| Compound | Space group | Case | Method | Remark | ΔE_sub [eV] |
|---|---|---|---|---|---|
| In2TlRbCl4 | P2/m | Cs atom occupying a Rb lattice site (Cs_Rb), 1/4 substitution | LAK | doubtful: it includes the strain energy of another functional's geometry | -0.1 |
| AlZnLa | P4/nmm | In atom occupying an Al lattice site (In_Al), 1/8 substitution | r²SCAN+SOC | - | 0.1 |
| Co2Pt2SiGe | P4mm | Al atom occupying a Si lattice site (Al_Si), 1/4 substitution | DFT-PBEsol | - | 0.7 |
| Pd3Ta2 | I4/mmm | Nb atom occupying a Ta lattice site (Nb_Ta), 1/10 substitution | PET-OMat-S (machine-learned potential) | - | 0.0 |
| AuBa2O2Br | R-3m | S atom occupying a Br lattice site (S_Br), 1/4 substitution | DFT-PBEsol | - | 2.4 |
| Ca3Pt2Ga4 | C2/m | Au substituting for Pt, 1 in 6 | MACE-MPA-0 (machine-learned potential) | - | 0.6 |
| AlPdZrLi | F-43m | Hf atom occupying a Zr lattice site (Hf_Zr), 1/8 substitution | DFT-HSE06 | doubtful: it includes the strain energy of another functional's geometry | 0.2 |
| L12 Ni3Mn | Pm-3m | Pd atom occupying a Mn lattice site (Pd_Mn), 1/8 substitution | DFT-PBEsol | - | 0.9 |
| Ir2ZnTe4 | I4_1/amd | Ga atom occupying a Zn lattice site (Ga_Zn), 1/4 substitution | DFT-PBEsol | - | 0.4 |
| L12 FeNi3 | - | Au atom occupying a Ni lattice site (Au_Ni), 1/24 substitution | BEEF-vdW | doubtful: it includes the strain energy of another functional's geometry | 0.8 |
| MnLiPO5 | P-1 | Si atom occupying a P lattice site (Si_P), 1/4 substitution | r²SCAN+rVV10 | - | 0.5 |
| CuHg2BSe4 | I-4, #82 | Zn dopant on a B site, 1-in-5 replacement | DFT-HSE06 | - | -0.6 |
| Mo8P5 | Pm | Sb atom occupying a P lattice site (Sb_P) (site 3 of 5), 1/10 substitution | DFT-HSE06 | doubtful: it includes the strain energy of another functional's geometry | 3.0 |
| Ta2N | P-31m | O substituting for N (site 2 of 2), 1 in 9 | optPBE-vdW | doubtful: it includes the strain energy of another functional's geometry | -0.4 |
| CdO | P3m1 | In atom occupying a Cd lattice site (In_Cd) (site 2 of 6), 1/24 substitution | r²SCAN+D3(BJ) | doubtful | -1.4 |
| In2BaO4 | P2_1/m | Pb atom occupying an In lattice site (Pb_In) (site 1 of 2), 1/8 substitution | DFT-PBEsol | - | 2.1 |
| Ni3Ta | Pm-3n | Fe atom occupying a Ni lattice site (Fe_Ni), 1/24 substitution | MACE-MPA-0 (machine-learned potential) | - | 0.8 |
| TiNb2Sb | P42/mmc | Pb substituting for Sb, 1 in 8 | DFT-PBEsol | - | 1.5 |
| NbIr | Pmma | Zr substituting for Nb (site 1 of 2), 1 in 12 | TM | doubtful: it includes the strain energy of another functional's geometry | -0.1 |
| LaBiAl2O6 | R3 | Sn substituting for Bi, 1 in 4 | DFT-r2SCAN | - | 0.7 |
| RuTaBaAs2 | I-4m2 | Si atom occupying an As lattice site (Si_As), 1/10 substitution | DFT-PBEsol | - | 0.6 |
| zinc-blende BP | - | Pt atom occupying a B lattice site (Pt_B), 1/27 substitution | DFT-PBEsol | doubtful | 2.9 |
| Pb8STe7 | P-1 | Sb atom occupying a Pb lattice site (Sb_Pb) (site 2 of 4), 1/16 substitution | DFT-HSE06 | - | 1.5 |
| BaLaTe2 | R-3m | Se substituting for Te, 1 in 14 | DFT (LDA) | doubtful: it includes the strain energy of another functional's geometry | -0.6 |
| Nb8AsP7 | Amm2 | C atom occupying a P lattice site (C_P) (site 3 of 5), 1/14 substitution | optPBE-vdW | - | 2.3 |
| PtCoBa2O6 | Fm-3m | Cd atom occupying a Co lattice site (Cd_Co), 1/4 substitution | r²SCAN+rVV10 | not the ground state; doubtful: the run may have ended in a false, metastable or unconverged electronic or spin state | 1.1 |
| GaIn2BSb4 | Pmm2 | Pb atom occupying an In lattice site (Pb_In), 1/8 substitution | DFT-HSE06 | doubtful: it includes the strain energy of another functional's geometry | 1.3 |
| SrTa4O11 | P6322 | Ag substituting for Ta (site 1 of 2), 1 in 8 | DFT-r2SCAN | - | 13.8 |
| stannite SnCdCu2Se4 | I-42m | Rh atom occupying a Sn lattice site (Rh_Sn), 1/4 substitution | OFR2 | doubtful: it includes the strain energy of another functional's geometry | 1.4 |
| Cu2VNbGe4 | P4mm | Ta atom occupying a vanadium lattice site (Ta_V), 1/4 substitution | DFT-r2SCAN | - | -0.2 |
| Na2CoS2 | Ibam | As substituting for S, 1 in 12 | DFT-HSE06 | doubtful: it includes the strain energy of another functional's geometry | 3.3 |
| PtLaMgGe2 | I-4m2 | Au atom occupying a Pt lattice site (Au_Pt), 1/5 substitution | PET-OMat-S (machine-learned potential) | - | 0.8 |